DFT results

Calculations on an O atom (bonded to 1 In and 2 Zn at 1.92 to 2.05 Å) in InGaZnO4 (amorphous, low density, 4.75 g/cm³) (pristine, quenched model 4) with r2SCAN with semicore states (remark: such values missed their lab check; a learned potential made the glass) yield an oxygen-17 quadrupolar coupling C_Q of 3.21 MHz.